transition-state theory on RPBE with r²SCAN+rVV10's prefactor run on individual Cu adatom on a one-atom-thick Pd overlayer lattice-matched to its Cu(100) substrate (remark: not checked against measurements; the adatom is partly embedded, or the surface buckles under it; probably depends on the cell's size; the added element's arrangement is assumed; the prefactor is assumed, and may be tenfold off) finished: atomic exchange rate per path, adatom with surface atom, at 25 °C = 2.1e-05 s⁻¹, atomic exchange rate per path, adatom with surface atom, at 100 °C = 0.061 s⁻¹, atomic exchange rate per path, adatom with surface atom, at 250 °C = 550 s⁻¹, atomic exchange rate per path, adatom with surface atom, at 400 °C = 85000 s⁻¹